compound & space group & case & functional & remark & result & experiment \\
\hline
SrMg2Sn2 & I4/mmm & +2.4% uniaxial strain along [110] & DFT-PBEsol & - & density of states within about 0.2 eV of the Fermi level 0.368 states/eV per atom; energy relative to the unstrained cell 1.989 meV/atom; uniaxial stress, positive in tension 0.977 GPa & - \\
cubic ZnZrIrNi & F-43m & - & SevenNet-l3i5 (machine-learned potential) & - & lowest optical phonon at the zone centre (negative if imaginary) 75.81 cm⁻¹ & - \\
monoclinic InGaBAlAs4 & Pm & - & DFT-PBEsol & - & calculated band gap 0.00 eV & - \\
tetragonal RbHI2 & I4/mcm & - & DFT-r2SCAN & - & electron effective mass 0.73 m_e & - \\
cubic ScAgCuIn & F-43m & - & DFT-PBEsol & - & volume 17.3 Å³/atom & - \\
monoclinic ScBiSb2Se2Te4 & Pm & under biaxial strain of +1% in the (010) plane & rVV10 & - & volume 32.4 Å³/atom & - \\
rhombohedral Mg4ZnTe5 & R3m & - & AM05 & - & hole mass (harmonic mean over directions) 0.367 m_e & - \\
chalcopyrite copper gallium diselenide & - & external pressure of 2 GPa & PET-OMAD-S (machine-learned potential) & - & bulk modulus 77 GPa & CuGaSe2 (chalcopyrite, I-42d) at ambient pressure: bulk modulus = 71 GPa \\
stannite Cu2ZnSiTe4 & I-42m & +0.75% uniaxial strain along [110] & DFT (LDA) & doubtful: the gap is so narrow that the bands may be crossed or inverted & calculated smallest direct gap 0.086 eV & unstrained Cu2ZnSiTe4 (stannite, I-42m): band gap = 1.47 eV (300 K, direct) \\
InGaSeTe & P3m1 & - & optB88-vdW & - & formation energy -0.45 eV/atom & - \\
tetragonal Fe2Co & I4/mmm & external pressure of 8 GPa & PBEsol+SOC & - & density of states within about 0.2 eV of the Fermi level 0.562 states/eV per atom; largest spin moment on one atom 2.583 μB; largest orbital moment on one atom, in size 0.066 μB & - \\
trigonal Zr6N2O & P-31m & - & r²SCAN+rVV10 & - & volume 16.2 Å³/atom & - \\